{"compound": "γ-indium(III) selenide", "space_group": "P6_1, no. 169", "method": "r²SCAN+rVV10", "shear modulus μ [GPa]": 14, "Young's modulus E [GPa]": 35}
{"compound": "CuHgBeGaTe4", "space_group": "I-4", "method": "HSE06 with spin-orbit coupling", "computed band gap [eV]": 1.4}
{"compound": "silver tetrabromoaluminate (AgAlBr4)", "space_group": "I-4, no. 82", "method": "hybrid DFT (HSE06)", "computed band gap [eV]": 4.5}
{"compound": "Al22 Ga1 Gd1 Ge6 O48", "space_group": "P1, no. 1", "method": "DFT (r2SCAN)", "remark": "the magnetic order is undecided", "maximum magnetic moment on an individual atom [μ_B]": 6.81}
{"compound": "(001)-oriented As1 Ni3 Sb1 surface", "space_group": "Pnma, no. 62", "method": "RPBE", "remark": "on (001), next to Ni", "RPBE energy barrier for dissociative chemisorption of H2(g) [eV]": 0.44, "RPBE energy of the H2 dissociation transition state relative to the gas-phase molecule and clean surface [eV]": 0.44, "E_ads(dissociated H2, adjacent fragments, RPBE) [eV]": 0.23}
{"compound": "TeS2", "space_group": "R-3m", "method": "HSE06+D3", "volume per atom [Å^3/atom]": 23}
{"compound": "(111)-oriented Bi1 Rh4 Sc3 Te3 Ti1 surface", "space_group": "P-43m, no. 215", "method": "r²SCAN+rVV10", "remark": "may be polar", "surface energy [J/m2]": 1.7}
{"compound": "HfO2", "space_group": "Pbca", "system": "ion: Cu, by: interstitial, directions: 1", "method": "a search for hops corrected in HSE06 (with a learned potential, which alone relaxed some or all structures)", "HSE06-calculated migration energy Em of Cu_i along the easiest route [eV]": 1.94}